First-principles data

Task: estimate the DFT (PBEsol) result for europium oxybromide (EuOBr) (P4/nmm).
Answer: reflectance at 589 nm 9.960 %, refractive index at 589 nm 1.883, extinction coefficient at 589 nm 0.232, refractive index at 193 nm 2.670 and extinction coefficient at 193 nm 1.194

Q: What does r²SCAN+D3(BJ) give for SnVTiTaS8 (P2/m)?
A: The reflectance at 589 nm is 35.45 %, the refractive index at 589 nm is 3.455, the extinction coefficient at 589 nm is 1.249, the refractive index at 193 nm is 2.106 and the extinction coefficient at 193 nm is 1.892.

Q: What does SCAN+rVV10 give for In5BAs6 (Pm)?
A: The reflectance at 589 nm is 37.74 %, the refractive index at 589 nm is 3.785, the extinction coefficient at 589 nm is 1.191, the refractive index at 193 nm is 1.200 and the extinction coefficient at 193 nm is 2.456.

Task: estimate the rev-vdW-DF2 result for PtSnTe3S (P1).
Answer: reflectance at 589 nm 53.58 %, refractive index at 589 nm 3.773, extinction coefficient at 589 nm 3.119, refractive index at 193 nm 1.172 and extinction coefficient at 193 nm 1.944